First-principles data

With r2SCAN+rVV10, we obtain for a surface Zr atom (bonded to H and 6 O; 0.9 Å below the adsorbate-free surface's top heavy atom; one of 2 alike) beside intact adsorbed SiH4 on bare monoclinic ZrO2(-111) (coverage 0.75 per nm²) (remark: at best metastable, as a reacted form is lower) a d(Zr–H) of 2.05 angstrom, a shortest Zr–O bond length of 2.07 angstrom and a longest Zr–O bond length of 2.22 angstrom.

With r2SCAN meta-GGA, we obtain for an In atom (bonded to 5 O at 2.06 to 2.30 Å) (the lower in coupling of 2 such) in amorphous In-Zn-O with In:Zn = 5:1 (melt-quench model no. 5, without defects) (remark: such values missed their lab check, which had only other elements; a learned potential made the glass) a quadrupole coupling constant C_Q of ¹¹⁵In of -230 MHz and an EFG asymmetry parameter η of 0.55.

Calculations on InCl₂I + HI → InClI₂ + HCl (gas-phase protonolysis) with transition-state theory with Eckart tunneling on r2SCAN-D4//ωB97X-D3(BJ) (remark: the same calculation in ωB97M-V missed its lab check on rates; overstated, as the saddle lies below the reactants) yield a log10 of the high-pressure-limit rate constant (cm³ molecule⁻¹ s⁻¹) at 100 °C of -9.9, a log10 of the high-pressure-limit rate constant (cm³ molecule⁻¹ s⁻¹) at 200 °C of -10.4, a log10 of the high-pressure-limit rate constant (cm³ molecule⁻¹ s⁻¹) at 300 °C of -10.8 and a log10 of the high-pressure-limit rate constant (cm³ molecule⁻¹ s⁻¹) at 400 °C of -11.1.

Calculations on CH₃I on the (111) surface of platinum with rev-vdW-DF2 yield a closest I(ads)–Pt(surf) contact of 2.63 angstrom, a length of the C–H bond in the adsorbed state of 1.09 angstrom and a length of the C–I bond in the adsorbed state of 2.17 angstrom.

With HSE06 on r2SCAN geometries, we obtain for an O atom (bonded to 1 In and 2 Ga at 1.83 to 2.11 Å) in amorphous In-Ga oxide (In:Ga = 1:1) (defect-free, quenched sample 5) (remark: such values missed their lab check; a learned potential made the glass) a C_Q(¹⁷O) of 5.20 MHz.

With r2SCAN meta-GGA, we obtain for interstitial O near the interface of Al2O3 on Si(001) (1.9 Å into the Si from interface 2, the lower (001) face of Si against Al2O3, bonded to 2 Si at charge 0, bonded to 2 Si at charge -2) (remark: one site in one model; one charge is only metastable; includes a wider rearrangement of the stack; its rebonding leaves an atom further out short of a bond; not converged with the cell's size; its depth differs with its charge; the same calculation in HSE06 missed its lab check) an ε(0/-2) − E_VBM, Si of 0.79 eV and an ε(-1/-2) − E_VBM, Si of 0.82 eV.

Calculations on bromine replacing nitrogen (Br_N) in zinc-blende BN with r2SCAN with HSE06 band edges (remark: an unsure finite-size correction; the host's gap may be too narrow) yield a (+2/+1) CTL above the VBM of 4.55 eV and a (+2/+1) CTL below the CBM of 1.24 eV.

Calculations on Sr on Hf's site next to Ta on Hf's site in HfO2 [Pca21] (charge 0, spin 1/2, about C1 symmetry, nucleus: O with 1 O at 2.08 Å and 4 Hf at 2.19 to 2.31 Å, 2.08 Å from the atom with the most spin) with DD-PBE0 on HSE06 geometries (remark: this charge is never the stable one; the electron may be partly the host's own) yield a ¹⁷O isotropic hyperfine coupling constant of -70.9 MHz, a ¹⁷O anisotropic hfi parameter (A∥ − a)/2 of -58.7 MHz, an e²qQ/h for ¹⁷O of -5.45 MHz and a net unpaired spin inside the atomic Voronoi polyhedron of 0.355 electrons.

Calculations on a Si atom (in F3Si; bonded to 3 F, and to O of the surface) of reacted SiF4 (split into F3Si (on Ga and O) and F (on Ga)) on bare β-Ga2O3(010) (coverage 0.73 per nm²) with r2SCAN ΔSCF on r2SCAN+rVV10 geometries (remark: not checked against measurements; the surface is metastable, as it has a lower form; other products may be lower) yield a Si 2p3/2 core-level shift with respect to Si bound to 4 F atoms in gaseous SiF₄ of -1.59 eV, an initial-state contribution to the Si 2p3/2 core-level shift relative to Si bonded to 4 F in gas-phase SiF₄ of 0.08 eV and a core-hole screening part of the Si 2p3/2 CLS relative to Si coordinated to 4 F in an isolated SiF₄ molecule of -1.67 eV.

Calculations on the isolated Ag adatom on Zn(0001) at an A step (square microfacet) with DFT (PBEsol) (remark: the same calculation in r2SCAN+rVV10 missed its lab check on barriers) yield a diffusion barrier for hops on the terrace above the step of 0.003 eV, an edge-diffusion activation barrier at the lower step edge (hop mechanism) of 0.256 eV, a step-descent barrier by hopping, from the upper step edge of 0.050 eV, an Ehrlich–Schwoebel barrier for hopping (step-descent saddle energy minus terrace saddle energy) of -0.094 eV, an E_ex for descent of the step (from the upper edge) of 0.012 eV and a Schwoebel barrier for exchange at the step edge (descent saddle less terrace saddle) of -0.132 eV.

Calculations on an O atom (bonded to 1 In and 2 Zn at 1.87 to 2.05 Å) in amorphous In-Ga-Zn oxide (In:Ga:Zn = 2:1:3) (defect-free, quenched sample 7) with r2SCAN meta-GGA (remark: such values missed their lab check; a learned potential made the glass) yield a C_Q(¹⁷O) of 5.56 MHz and an EFG asymmetry parameter η of 0.46.

With HISS + transition-state theory with r2SCAN prefactors, we obtain for interstitial H₂ in amorphous Ga-Zn-O (Ga:Zn = 2:1) (mean across sites adjacent to voids) (remark: a learned potential made the glass; not checked against measurements) a log10 of the lowest-barrier reaction rate (per second) from H₂ to metal-bound H and hydroxyl at 100 °C in charge state 0 of 0.4.